Simulation summary

[RPBE//r2SCAN+rVV10] adsorbate-free Si(001)-2×1 with SB steps in the rebonded configuration, reaction AsH3(g) → AsH2* + H* (dissociative adsorption) at two neighbouring rebonded atoms at a step's foot (bare Si and bare Si), 4.73 nm² surface cell (remark: not checked against measurements; the steps were kept buckled, though a level form with spins is lower in some methods): adsorption energy prior to reaction, negative for binding = -0.08 eV
[r2SCAN+rVV10] vitreous Hf2Si2O5N2, reaction Si-O + H2O → Si-OH + H-O of one molecule with one Si-O bond, representative site, bond length 1.7 Å, first shell of attacked Si: 3 O + 1 N, first shell of leaving O: 2 Si + 1 Hf at 121° and 127° to the bond (remark: this method missed its lab check on reaction energies; a learned potential made the glass; other bonds change too; the search is unsure in glasses with a metal): G(products) − G(reactants) at 25 °C with each gas at 1 bar = 1.12 eV, G(products) − G(reactants) at 400 °C with each gas at 1 bar = 1.77 eV, G(products) − G(reactants) at 900 °C with each gas at 1 bar = 2.61 eV
[r2SCAN on r2SCAN+rVV10 geometries] theta-Al2O3 (100) slab model (space group C2/m, 6 cation layers, no substrate), indices based on a 11.8 × 2.9 × 5.6 Å unit cell, 2×1 supercell, coverage of 2 NH3 per 33 Å² on each side (remark: not checked against measurements): γ_surf (mean of both faces, relative to the crystal and free NH3 at 0 K) = 0.19 J/m2, formation energy from bulk corundum (α, R-3c) and free NH3 molecules at 0 K = 86.4 meV per cation, energy of the crystal that it was cut from relative to the bulk α (corundum, R-3c) phase = 54.6 meV per cation, mean NH3 uptake energy per molecule, relative to the adsorbate-free film (negative if downhill) = -0.620 eV
[DFT-r2SCAN] AsGa [F-43m], Mg on Ga's site at the As core of the perfect 60° dislocation, Burgers vector 1/2⟨110⟩, line along ⟨110⟩, glide plane (111), core structure: glide set, with a 5/7 ring and a single period, one defect per 16.0 Å of line: d_NN(Mg), bulk, q = -1 = 2.54 Å, Löwdin partial charge of Mg in the bulk for the -1 charge state = 1.43 e
[DFT-r2SCAN] W [Im-3m], Co on W's site at the coherent twin boundary on (112): local magnetic moment on Co in the site adjacent to the fault plane = 1.83 μB, μ(Co) far from the fault = 1.90 μB
[PBE0-D3(BJ)/SMD//B3LYP-D4] aqueous SiF3-OPO(OH)2 + HF2⁻ reaction (Si–O cleavage, cluster model of phosphosilicate glass), associative attack at 1 molar etchant, with 3 more water molecules included explicitly (remark: this method missed its lab check): Gibbs free energy of the reactant complex relative to the separated reactants at 25 °C = -23.4 kJ/mol, ΔG at 25 °C from the separated reactants to the first transition state (Si–O bond formation with hydrogen transfer) = -14.9 kJ/mol, Gibbs free energy of the first intermediate (adduct) relative to the separated reactants at 25 °C = -45.6 kJ/mol, Gibbs energy ΔG at 25 °C of transition state 2 (2 hydrogen transfers) referenced to infinitely separated reactants = -38.9 kJ/mol, Gibbs free energy change from the separated reactants to the second intermediate, an adduct, at 25 °C = -47.8 kJ/mol, free energy of TS3 with respect to the isolated reactants at 25 °C for Si–F bond formation with 3 hydrogen transfers = -31.8 kJ/mol
[RPBE on rescaled r2SCAN geometries] NiSi [Pnma], chlorine in an interstitial position (Cl_i), Cl on the Si site with the host atom pushed off it, p(HCl) = p(H2) = 1 bar, assuming no compound formation (remark: not checked against measurements; the small cell strains the interstitial, raising its energy): log₁₀ solubility of Cl (Cl/host atomic ratio) at 100 °C = -79.2, log₁₀ solubility of Cl (Cl/host atomic ratio) at 400 °C = -46.1, log₁₀ solubility of Cl (Cl/host atomic ratio) at 800 °C = -30.6
[transition-state theory on rev-vdW-DF2//r2SCAN+rVV10] amorphous HfO2 surface bearing 6.7 OH groups per nm², reaction O-H* + HfCp(NMe2)3 → O-Hf(C5H5)(NMe2)2* + HNMe2 (HfCp(NMe2)3 = (cyclopentadienyl)tris(dimethylamido)hafnium) at a full inhibitor layer of iodoethane (bound by EtI → C2H5* + I*; 1.7 per nm²), less one molecule per cell,, 10 Pa gas pressure, 1.19 nm² cell (remark: not checked against measurements; one patch of a glass that a learned potential made; with estimated vibrations): log10 of the net rate per site in s⁻¹ at 150 °C, ignoring competing reactions = 1.3, log10 of the net rate per site in s⁻¹ at 250 °C, ignoring competing reactions = -0.3, log10 of the net rate per site in s⁻¹ at 350 °C, ignoring competing reactions = -1.4
[detailed balance with unit sticking on r2SCAN+rVV10//rev-vdW-DF2] Al/Sc-terminated Al3Sc(111) with adsorbed cyclo-CH2CH2CH2CHCH (remark: the same calculation in rev-vdW-DF2 missed its lab check on binding energies): common logarithm of the desorption rate coefficient k_des in s⁻¹ at 200 °C = 8.0, common logarithm of the desorption rate coefficient k_des in s⁻¹ at 300 °C = 9.6, common logarithm of the desorption rate coefficient k_des in s⁻¹ at 400 °C = 10.8
[r2SCAN+rVV10//rev-vdW-DF2] *CH3C(O)NCH → *CH3C(O)NC + *H over Ru(0001) (remark: the same calculation in rev-vdW-DF2 missed its lab check): activation energy (E_a) relative to the adsorbed reactant state = 0.56 eV
[harmonic transition-state theory on r2SCAN+rVV10//rev-vdW-DF2] decomposition of the HI adsorbate to H and I adatoms on mixed Al/Ni-terminated NiAl(110) (remark: the same calculation in rev-vdW-DF2 missed its lab check on barriers; no saddle, as the path falls straight to the products): log10 of the rate constant of the forward reaction in s⁻¹ at 200 °C = 12.3, log10 of the rate constant of the forward reaction in s⁻¹ at 300 °C = 12.3, log10 of the rate constant of the forward reaction in s⁻¹ at 400 °C = 12.3, common logarithm of the rate constant of the back reaction in s⁻¹ per site, at 300 °C and unit coverages = -2.6, log10 γ at 300 °C, γ = reaction probability per gas-surface collision = 0.0
[harmonic transition-state theory on r2SCAN+rVV10//rev-vdW-DF2] reaction Nb(CH3NCH2)(N(CH3)2)* → Nb(N(CH3)2)* + CH3NCH2* on Si-terminated NbSi2(10-12) (remark: the same calculation in rev-vdW-DF2 missed its lab check on barriers; the saddle has no imaginary mode on a rigid slab): log10 of the rate constant of the forward reaction in s⁻¹ at 200 °C = -0.3, log10 of the rate constant of the forward reaction in s⁻¹ at 300 °C = 2.2, log10 of the rate constant of the forward reaction in s⁻¹ at 400 °C = 3.9, common logarithm of the rate constant of the back reaction in s⁻¹ per site, at 300 °C and unit coverages = 3.1